First-principles data

formula, symmetry, method, E_f [eV atom⁻¹], experimental value
Bi4S3, R3m, r²SCAN+rVV10, -0.13, -
FeMnSe2, Cm, r²SCAN+rVV10, -0.56, -
TlCu2La2, Cmmm, GGA-PBE, -0.30, -
vanadium monoxide, Cmcm, r²SCAN+U+rVV10, -2.11, "VO (face-centred cubic, Fm-3m): formation enthalpy -431.8 kJ/mol (298 K)"
CaSrLi2N2, P-4m2, r²SCAN, -0.69, -
PtPdI4, P-1, optB86b-vdW, -0.11, -
HfSnB2O6, R-3, r²SCAN, -2.65, -
Al3IrHf2, P6_3/mmc, r²SCAN, -0.79, -